Calculated properties

Formula & System & Method & Remark & Result \\
\hline
a-Si3N4 with 4.3 NH2/nm² and 4.3 NH/nm² & reaction N-H* + WOCl4 → N-WOCl3* + HCl, cell footprint 1.16 nm², gas pressure set to 10 Pa & transition-state theory on optB88-vdW//r2SCAN+rVV10 & r2SCAN+rVV10 missed its lab check on sticking probabilities; includes a surface proton's move; its edge-sharing tetrahedra may be unusually reactive; one patch of a glass that a learned potential made; the saddle may be that of another motion; the slab has a lower form & Arrhenius activation energy of the reaction from the adsorbed state (250 °C) 1.22 eV; log10 of the rate constant of the reaction from the adsorbed state in s⁻¹ (250 °C) 3.9 \\
dehydrated amorphous SiO2 with 1.4 free OH groups per nm² and strained, exposed Si atoms & reaction O-H* + GeCl4 → O-GeCl3* + HCl, cell footprint 1.45 nm², gas pressure set to 10 Pa & transition-state theory on r2SCAN+rVV10 & this method missed its lab check on sticking probabilities; one patch of a glass that a learned potential made; the slab has a lower form & Arrhenius activation energy of the reaction from the adsorbed state (250 °C) 0.98 eV; log10 of the prefactor of the reaction from the adsorbed state in s⁻¹ (250 °C) 11.6; log10 of the rate constant of the reaction from the adsorbed state in s⁻¹ (250 °C) 2.1; log10 of the reverse rate constant in s⁻¹ (250 °C) 3.1; log10 of the reaction probability per collision (250 °C) -9.5 \\